Calculated properties

Task: estimate the r²SCAN result for BeP₂O₆ (P2₁/c).
Answer: shear modulus 42.8 GPa, Young's modulus 99.7 GPa, transverse contraction ratio 0.17, mass per unit volume 2.65 g cm⁻³, B 40.1 GPa and A^U 1.9

Q: What does r²SCAN give for Zr4C3 (C2/m)?
A: The shear modulus is 126 GPa, the Young's modulus is 304 GPa, the transverse contraction ratio is 0.21, the mass per unit volume is 6.33 g cm⁻³, the B is 174 GPa and the A^U is 0.02.

Task: estimate the r²SCAN result for FeMnB (Pnma).
Answer: shear modulus 140 GPa, Young's modulus 346 GPa, transverse contraction ratio 0.23, mass per unit volume 7.07 g cm⁻³, B 217 GPa and A^U 0.49

Q: What does r²SCAN give for Au₂RhY (P4/mmm)?
A: The shear modulus is 47.1 GPa, the Young's modulus is 127 GPa, the transverse contraction ratio is 0.35, the mass per unit volume is 13.4 g cm⁻³, the B is 142 GPa and the A^U is 1.5.

Q: What does r2SCAN+rVV10 give for AlSr₂GeAs (P2₁/m)?
A: The shear modulus is 21.1 GPa, the Young's modulus is 53.1 GPa, the transverse contraction ratio is 0.26, the mass per unit volume is 3.96 g cm⁻³, the B is 35.6 GPa and the A^U is 0.67.

Q: What does r²SCAN give for W₂N (P6₃/mmc)?
A: The shear modulus is 141 GPa, the Young's modulus is 376 GPa, the transverse contraction ratio is 0.33, the mass per unit volume is 17.4 g cm⁻³, the B is 374 GPa and the A^U is 0.50.
In experiments on W2N (cubic, Fm-3m), the density is 17.7 g/cm³. In experiments on W2N (fcc, Fm-3m), the Young's modulus is 388 GPa (N-deficient film, residual compressive stress 1.78 GPa).

Q: What does r²SCAN give for Sn₃Cu₂La₂ (Cmcm)?
A: The shear modulus is 45.0 GPa, the Young's modulus is 112 GPa, the transverse contraction ratio is 0.24, the mass per unit volume is 7.42 g cm⁻³, the B is 72.6 GPa and the A^U is 0.18.

Task: estimate the r2SCAN+rVV10 result for AlInSeS₂ (Cmc2₁).
Answer: shear modulus 20.8 GPa, Young's modulus 52.7 GPa, transverse contraction ratio 0.27, mass per unit volume 4.05 g cm⁻³, B 31.8 GPa and A^U 2.2